Calculated properties

At the DD-PBE0 on HSE06 geometries level, N on O's site next to Zn on Ga's site in InGaZnO4 [P2/m] (Ga and Zn ordered in rows, charge +3, spin 1/2, on the O site with 1 Ga and 3 In at a mean 2.15 Å, about C1 symmetry, nucleus: O with 1 N at 1.34 Å, 1 Zn at 2.10 Å and 1 In at 2.32 Å, 1.34 Å from the atom with the most spin) shows a ¹⁷O hyperfine coupling (A_xx + A_yy + A_zz)/3 of -19.0 MHz, an A_dip(¹⁷O) (A∥ = A_iso + 2A_dip) of -32.7 MHz, an oxygen-17 quadrupole coupling constant (QCC) of -11.5 MHz and an integrated spin magnetization in the atom's Voronoi volume of 0.177 electrons.

At the HISS level, interstitial Cl in diamond cubic Si [Fd-3m] (net spin 0 μB at charge +1 and 1 μB at charge 0) (remark: depends on the cell's size; such values missed their lab check) shows a full width at half maximum of the emission band at 0 K for hole capture at charge 0 of 0.07 eV.

According to HSE06 on r2SCAN geometries, an In atom (bonded to 4 O at 1.97 to 2.14 Å) in amorphous In-Ga-Zn-O (In:Ga:Zn = 4:2:3) (melt-quench model no. 5, without defects) (remark: such values missed their lab check, which had only other elements; a learned potential made the glass) has a ¹¹⁵In NQCC (C_Q) of -369 MHz.

At the r2SCAN+rVV10//rev-vdW-DF2 level, the dissociation step *Al(C2H5)Cl2 → *AlCl2 + *C2H5 on the (110) facet of IrAl terminated by both Al and Ir (remark: this method puts whole depositions too far uphill) shows a reaction energy with each species adsorbed separately of -0.27 eV.

According to ωB97M-V//ωB97X-D3(BJ), the gas-phase dissociation ZnMe(OCH2CF3)⁻ → Zn(OCH2CF3)⁻ + CH3 (remark: not checked against measurements) has a ΔE of dissociation at 0 K of 1.31 eV.

At the r2SCAN level, hexagonal Si3N4 [P6_3/m, #176] (structure type: β-Si3N4, biaxial loading, ε_xx = ε_yy > 0, σ_zz = 0, z ⊥ (11-20)) shows an average in-plane true stress at 0.8% biaxial strain of 3.99 GPa, an average in-plane true stress at 2% biaxial strain of 9.68 GPa, an average in-plane true stress at 4% biaxial strain of 18.3 GPa, an average in-plane true stress at 6% biaxial strain of 25.9 GPa, an average in-plane true stress at 8% biaxial strain of 32.4 GPa and an average in-plane true stress at 10% biaxial strain of 38.0 GPa.

At the rev-vdW-DF2 level, gaseous ZrCl4 (from the crystal with space group P2/c, 2 formula units per primitive cell) shows a dipole moment of 0.00 D and a harmonic frequency of the softest vibrational mode of 95 cm⁻¹.

At the r2SCAN with HSE06 band edges level, the point defect Y_Hf in triclinic HfZrO4 [P-1, #2] (ordered structure, atoms exchanged with the bulk elements) (remark: not checked against measurements) shows a formation energy with the Fermi level at midgap of 0.96 eV and a most stable charge state with the Fermi level at midgap of -1 e.